First-principles data

According to r2SCAN, a (001)-oriented surface of Ti1 W1 [No. 11] (film thickness 20.5 Å) has a vacuum work function of 3.4 eV.
At the PET-OMat-S (machine-learned potential) level, indium at the tantalum position (In_Ta) (site 1 of 2) in C2 Si1 Ta1 [No. 156] (1 in every 8, with +1.5% equibiaxial strain parallel to (0001) in the ordered crystal's frame) shows a ΔE_sub of 1.9 eV.
At the PBE level, N substituting for O (4-fold site) in InAl3O6 [R3] (8.33% N) shows a unit cell dimension a of 5.023 Å, a c of 13.52 Å, a mean dopant-site bond length (CN = 4) of 2.035 Å and a volume change per atom of 1.232 %.
According to PBE, C3 Hf3 N1 Ti1 [No. 160] has a unit cell dimension a of 3.228 Å and a c of 31.38 Å.
According to PET-OMat-S (machine-learned potential), a (110)-oriented surface of tetragonal LaC₂ (film thickness 11.2 Å) has an E_surf of 0.5 J m⁻².
According to PBE+D3(BJ), Cd substituting for Ga in β-GaS [P63/mmc] (under -2.25% of biaxial strain in the (0001) plane, 1 in 16) (remark: doubtful) has a c of 15.47 Å.
According to PBEsol+U, the (110) surface of ZnO [F-43m] (9.7 Å film) (remark: doubtful: it includes the strain energy of another functional's geometry) has an E_surf of 1.1 J m⁻².
At the LAK level, As1 Be1 Na1 [No. 194] shows a computed band gap of 1.9 eV.
According to MACE-MPA-0 (machine-learned potential), the (010) surface of CsBaI3 [Pnma] (10.5 Å film) has an E_surf of 0.2 J m⁻².
At the PBEsol level, Co1 Ni1 Ru2 [No. 47] shows a ΔH_f of 0.2 eV per atom.
According to PBEsol, a neutral vacant lead site (Va_Pb) (next to 3 C) in a sheet of C3 Pb3 Si2 (32 atoms/cell) (remark: doubtful) has a vacuum work function of 3.9 eV.
According to PBE+D3, a neutral vacant phosphorus site (Va_P) in N3 P1 Sn1 [No. 38] (30 atoms/cell) has a net spin magnetic moment per cell of 2.971 μB and a largest local spin magnetic moment μ_spin of 0.804 μB.
At the r2SCAN level, a (112̄0)-oriented surface of rhombohedral GeTe (film thickness 4.2 Å) shows a computed direct band gap of 0.925 eV.
According to PBE, neutral manganese on the boron site (Mn_B) in AlB2-type MnB₂ [No. 191] (24-site supercell, μ_B at the B-rich limit) has a defect formation energy of 4.5 eV.
At the PBE+D3(BJ) level, arsenic at the selenium position (As_Se) (site 1 of 4) in ordered W₀.₅Mo₀.₅Se₂ [No. 164] (1 of 24 replaced) shows a unit cell dimension a of 3.284 Å, a c of 25.32 Å, a mean dopant-site bond length (CN = 3) of 2.537 Å and a volume change per atom of -0.485 %.
According to PBEsol, iodine at the bromine position (I_Br) in Br4 F2 Mg3 [No. 139] (1 of 16 replaced) has a unit cell dimension a of 7.759 Å, a c of 7.563 Å, a mean dopant-site bond length (CN = 3) of 2.852 Å and a volume change per atom of 1.170 %.
At the PBE level, C1 N1 Zr3 [No. 161] shows a unit cell dimension a of 5.707 Å and a c of 15.95 Å.
At the HSEsol level, alpha-SnS [Pnma] shows a computed band gap of 1.4 eV. Experimentally, it has a band gap of 1.1 eV (herzenbergite, indirect).
According to PBEsol, C3 N2 Nb1 Zr4 [No. 44] has a mean density of states in a window of roughly ±0.4 eV centred on E_F of 0.290 states/eV per atom.
At the r²SCAN+rVV10 level, the (001) surface of CdO [Fm-3m] (4.7 Å film) shows an ionisation energy of 5.0 eV.
According to r2SCAN, the (110) surface of Al [Fm-3m] (9.9 Å film) has a vacuum work function of 4.0 eV. When the (110) surface of Al (Fm-3m) is measured, the work function is 4.28 eV (fcc, (110) face).
At the PBEsol+D3(BJ) level, the (10-10) surface of Ga5AlN6 [P31m] (4.8 Å film) shows a computed band gap of 1.4 eV.
At the r2SCAN level, a (101)-oriented surface of O1 Pt1 [No. 131] (film thickness 5.3 Å) (remark: doubtful) shows a vacuum work function of 5.7 eV.
According to PBE, Al2GaB3N3P3 [P31m] (remark: doubtful) has a static k value of 10.